Computed values

[HSE06] Ag2Cr (space group I4/mmm): net magnetic moment = 0.0 μB per atom
[PBEsol] GdCsS2 (space group R-3m): net magnetic moment = 1.8 μB per atom
[AM05+SOC] Pd3Fe5Mn2 (space group P2/m) (remark: doubtful): net magnetic moment = 0.9 μB per atom
[rev-vdW-DF2] VHf2S6 (space group R-3): net magnetic moment = 0.1 μB per atom
[vdW-DF-cx] Mn2NbTe6 (space group C2/m): net magnetic moment = 0.5 μB per atom
[optPBE-vdW] Ni2Au5 (space group I4/mmm), at 2 GPa: net magnetic moment = 0.1 μB per atom
[HSE06] SmKO2 (space group R-3m), +1.5% uniaxial strain along [11-20]: net magnetic moment = 1.2 μB per atom
[HSE06] CrGaB2O6 (space group R-3), +2.25% uniaxial strain along [0001], other dimensions held: net magnetic moment = 0.3 μB per atom
[TASK] Pd3Co5 (space group Pmm2): net magnetic moment = 1.4 μB per atom
[rVV10+SOC] CoNbSe2 (space group P-4m2), +3.6% biaxial strain in the (001) plane, other dimensions held: net magnetic moment = 0.1 μB per atom
[N12] Pu3Si2 (space group P4/mbm): net magnetic moment = 3.1 μB per atom
[r2SCAN] CoMnCaBaO5 (space group I4/mmm), -1% uniaxial strain along [001]: net magnetic moment = 0.8 μB per atom